According to GGA-PBEsol, cubic RbZnF3 has a shear modulus (Hill average) of 37.79 GPa, a Young's modulus (Hill average) of 97.77 GPa, an elastic constant C11 of 127.2 GPa, an elastic constant C12 of 54.76 GPa, an elastic constant C44 of 38.86 GPa and a highest zone-centre vibration of the computed cell of 483.0 cm⁻¹.